amorphous oxide with a metal composition of In:Ga:Zn = 2:1:1, O atom (bonded to 2 In, 1 Ga and 1 Zn; 3.96 Å from the defect) at interstitial H (charge -1; as H on metal; nearest metals Zn at 1.7 Å, Zn at 1.8 Å, In at 2.1 Å, In at 3.1 Å and In at 3.3 Å) | r2SCAN (remark: not checked against measurements; a learned potential made the glass; usually not the lowest form at this charge; without the cell's charged background, about 0.2 eV higher per unit of positive charge; with the core hole its sign may differ) | initial-state ΔBE(O 1s) vs. the O mean in the defect-free film 0.52 eV | change in the atom's initial-state O 1s binding energy on introducing the defect -0.02 eV
splitting of the silicon–nitrogen bond of SiF2-NH in the SiF2NH(SiH2NH)2 ring, a molecular model of silicon nitride, on reaction with OH⁻ in water, 1 M etchant, 3 more waters treated explicitly, associative channel | ωB97M-V/SMD//B3LYP-D4 (remark: this method missed its lab check; ωB97M-V's Si-N barriers are far below those from measured etch rates) | Gibbs free energy barrier at 25 °C (largest rise from the reactants or any preceding minimum) 53.5 kJ/mol | log10 k (Eyring, per bond, k in s⁻¹, 25 °C, 1 M etchant) 3.4 | dilute-limit log k at 25 °C (k = second-order Eyring rate constant per bond in M⁻¹ s⁻¹) 3.4
gas-phase reaction Zr(nPr)(NMe2)3 → ZrH(NMe2)3 + propene | transition-state theory on r2SCAN-D4//PBE0-D3(BJ) (remark: not checked against measurements) | decadic logarithm of k∞ in s⁻¹ at a temperature of 200 °C -0.7 | decadic logarithm of k∞ in s⁻¹ at a temperature of 300 °C 1.7 | decadic logarithm of k∞ in s⁻¹ at a temperature of 400 °C 3.4
solid Sb4O6 (SMILES [O]1[Sb]2[O][Sb]3[O][Sb]1[O][Sb]([O]2)[O]3), molecular crystal, space group Fd-3m, 2 formula units per primitive cell | r2SCAN-D4//rev-vdW-DF2 (remark: the same calculation in rev-vdW-DF2 missed its lab check on differences between like compounds; melting and decomposition are ignored) | decadic logarithm of the saturation pressure p_sat in Pa at 25 °C -21.9 | decadic logarithm of the saturation pressure p_sat in Pa at 550 °C 1.5 | decadic logarithm of the saturation pressure p_sat in Pa at 600 °C 2.3 | decadic logarithm of the saturation pressure p_sat in Pa at 650 °C 2.9 | solid–vapour equilibrium temperature at 1 Torr 864 K
HI/Ir(111) | rev-vdW-DF2 (remark: some starts fell apart, so it may be short-lived) | closest I(ads)–Ir(surf) contact 2.67 Å | d(I–H) in the adsorbate 1.66 Å
gas-phase ion-pair formation e⁻ + In(CH2tBu)Cl2 → In(CH2tBu)Cl⁺ + Cl⁻ + e⁻ | r2SCAN-D4//ωB97X-D3(BJ) (remark: not checked against measurements) | thermodynamic threshold energy at 0 K 6.91 eV
loss of SiH3⁺ from gaseous Sn(SiH3)4⁺ to leave neutral Sn(SiH3)3 | ωB97M-V//ωB97X-D3(BJ) (remark: not checked against measurements) | dissociation energy at 0 K 2.35 eV
gas-phase ligand-exchange reaction VCl4 + Al(CH3)3 → V(CH3)Cl3 + Al(CH3)2Cl | ωB97M-V//ωB97X-D3(BJ) (remark: not checked against measurements) | Δ_rH(298 K) -57.8 kJ/mol | Gibbs free energy of the products relative to the reactants at 100 °C and 1 bar -64.2 kJ/mol | Gibbs free energy of the products relative to the reactants at 200 °C and 1 bar -66.4 kJ/mol | Gibbs free energy of the products relative to the reactants at 300 °C and 1 bar -68.7 kJ/mol | Gibbs free energy of the products relative to the reactants at 400 °C and 1 bar -71.1 kJ/mol
amorphous oxide with a metal composition of In:Ga:Zn = 1:1:4, O atom (bonded to 1 Ga and 3 Zn at 1.90 to 2.15 Å), no defects, quench #4 | r2SCAN with semicore states (remark: such values missed their lab check; a learned potential made the glass) | electric quadrupole coupling constant C_Q of the O-17 nucleus -2.84 MHz
clean ruthenium (0001) surface, reaction [C6H17N2Si]* + Ru(C6H6)(chd) → [C6H17N2Si]Ru(C6H6)* + chd (Ru(C6H6)(chd) = (benzene)(1,3-cyclohexadiene)ruthenium) at a full inhibitor layer of bis(dimethylamino)dimethylsilane (bound by SiMe2(NMe2)2 → SiC6H17N2* + ½ H2; 1.9 per nm²), supercell area 1.57 nm², p_gas = 10 Pa | transition-state theory on rev-vdW-DF2//r2SCAN+rVV10 (remark: not checked against measurements; from a constrained structure, not a true saddle; the true top may be higher; with estimated vibrations) | log10 of the forward rate constant from the adsorbed state (s⁻¹) at 250 °C -14.2
Al8Mo3 (space group C2/m), Mo-on-Al antisite, 4-fold Wyckoff position on a mirror plane (site symmetry m), lowest form of this kind found, cell angle β of 101° | RPBE + dilute-defect thermodynamics with r2SCAN vibrations (remark: not checked against measurements) | log₁₀ of the thermal-equilibrium defect concentration per lattice site at 400 °C at exact stoichiometry -11.4 | log₁₀ of the thermal-equilibrium defect concentration per lattice site at 400 °C for an 0.2 at.% Al excess -21.2 | log₁₀ of the thermal-equilibrium defect concentration per lattice site at 400 °C for an 0.2 at.% Mo excess -2.7
the gas-phase ion-pair formation e⁻ + SiF3(SMe) → SiF2(SMe)⁺ + F⁻ + e⁻ | r2SCAN-D4//ωB97X-D3(BJ) (remark: not checked against measurements) | thermodynamic threshold energy at 0 K 11.03 eV
hexagonal La2O3 (space group P-3m1), vacant O site adjacent to a vacant O site, charge -2, spin 1, on the O site with 6 La at a mean 2.73 Å and the O site with 4 La at a mean 2.39 Å, about Cs symmetry, nucleus: O with 4 La at 2.32 to 2.43 Å, 4.58 Å from the atom with the most spin, mean of 2 alike | PBEsol on HSE06 geometries | isotropic ¹⁷O HFCC -0.14 MHz | electron–nuclear dipolar coupling constant T for ¹⁷O (A∥ = A_iso + 2T) -1.51 MHz | nuclear quadrupole coupling constant of ¹⁷O 0.90 MHz | net spin within the atom's Voronoi cell 0.044 electrons
In2O3:Lu (Ia-3, [Lu] = 9.5×10²⁰ cm⁻³, 3.12% of In sites), ordered neutral dopants, site CN = 6 (O neighbors), undoped-host lattice (r2SCAN), site sym. 2, w/o SOC | TASK on r2SCAN geometries (remark: not checked against measurements; another form is close in energy, and other methods may prefer it) | conduction electron group velocity as a fraction of the undoped band's at the filling level for one electron per dopant atom, corrected for folding by the dopant superlattice 0.98 | spectral weight of the unfolded conduction band at the level corresponding to one electron per dopant 98 % | Lu character of the conduction band at the Fermi level corresponding to one electron per dopant 0.5 % | wavefunction weight of the undoped conduction band on the replaced atom, at the nominal Fermi level for one electron per impurity atom 1.7 %
β-Si3N4 (space group P63/m), C on Si's site next to P on Si's site, charge -1, C1 symmetry, local vibrational mode: the 4th highest of 5, in a phonon gap | r2SCAN (remark: its lab check passed, but had no case like this) | harmonic vibrational wavenumber 784 1/cm | harmonic vibrational wavenumber after ¹²C → ¹³C isotopic substitution of the defect's C 784 1/cm
a 5-layer stack of WS2 in AbA CaC BcB CbC BaB stacking, sites lettered from the bottom, anions in capitals | r2SCAN+rVV10 (remark: not checked against measurements) | V_5 − V_4 (mean electrostatic potential at each layer's atoms, layers numbered from the bottom) -60.4 mV | electron transfer into layer 5 from the underlying layer 4 1.71 ×10¹² cm⁻²
gas-phase reaction Ir(acac)(COD) + H2 → IrH2(acac)(COD), acac: acetylacetonate, cod: 1,5-cyclooctadiene | ωB97M-V//ωB97X-D3(BJ) (remark: this method missed its lab check on activation energies) | 298 K activation enthalpy for the singlet channel measured from the separated-reactant asymptote 50.0 kJ/mol
decomposition SiCl3N(CH3)2* → SiCl2N(CH3)2* + Cl* over MnP-structured RhSi (011), Si termination, axes b < a < c | RPBE//rev-vdW-DF2 (remark: not checked against measurements) | energy of reaction with all species adsorbed separately -1.46 eV
aqueous [Al(C6H6O7)(H2O)3]⁺ ion, octahedral, singlet, ligand bound by 1 alcohol OH and 2 carboxyl O, protonated at carboxyl O and coordinated alcohol O; ligand, in any protonation state: citrate | ωB97M-V/SMD//B3LYP-D4 with no outer waters | IAO net charge q(Al) 1.50 e | intrinsic atomic orbital charge on the citrate ligand -1.17 e | average H2O ligand charge (IAO) 0.22 e | partial charge on the most positive H atom from intrinsic atomic orbital analysis 0.459 e
solid Cu(C8H5F3NO)2 (C8H5F3NO has SMILES [O-]C(=Cc1ccccn1)C(F)(F)F), molecular crystal, space group P-1, 2 formula units per primitive cell | PBE0-D4//rev-vdW-DF2 (remark: the same calculation in rev-vdW-DF2 missed its lab check on differences between like compounds; melting and decomposition are ignored; this method overstates metal-organics' vapor pressures, on average over tenfold) | decadic logarithm of the saturation pressure p_sat in Pa at 25 °C -5.2 | decadic logarithm of the saturation pressure p_sat in Pa at 125 °C 0.7 | decadic logarithm of the saturation pressure p_sat in Pa at 175 °C 2.6 | decadic logarithm of the saturation pressure p_sat in Pa at 225 °C 4.2 | solid–vapour equilibrium temperature at 1 Torr 434 K
GaN:Zn,Hf (16.7 and 16.7 cat%, respectively), layered hexagonal structure with the layers fixed flat, fully relaxed Ga32Zn8Hf8N48 supercell, one special quasi-random structure | r2SCAN+rVV10 (remark: not checked against measurements) | total energy relative to the wurtzite structure 281.7 meV per formula unit
Ti5Si3 (space group P6_3/mcm), Pt atom occupying a Ti lattice site, most stable of the symmetry-inequivalent sites | RPBE on r2SCAN geometries (remark: not checked against measurements; a lower electronic state may exist) | dissolution energy of Pt with elemental bulk Pt and Ti as reference states 0.37 eV
MoCl5 adsorbed on the hydroxylated (10-10) surface of wurtzite ZnO carrying 3.0 terminal OH, 3.0 bridging OH and 3.0 H2O per nm², non-dissociative adsorption, θ = 0.75 nm⁻² | r2SCAN+rVV10 (remark: not checked against measurements; at best metastable, as a reacted form is lower in r2SCAN+rVV10; a bond of the surface opens) | binding energy to the surface (negative if bound) -2.90 eV
monoclinic HfO2 (space group P2_1/c), F atom occupying an O lattice site adjacent to a Si atom occupying a Hf lattice site, minimum-energy configuration at every charge state | HSE06 (remark: the supercell may bias an open shell's anisotropy; its two charges lie on unlike sites or axes; not checked against measurements) | defect level E(0/-1) − E_v, hydrostatic strain with ΔV/V₀ = -1.5% 4.878 eV | ε(0/-1) − E_VBM under [100] uniaxial stress at -1% strain 4.827 eV